Simulation summary

We ran r2SCAN+SOC on the (100) surface of TiW2 (space group C2/m) (7.8 Å film) and found that its work function is 3.7 eV.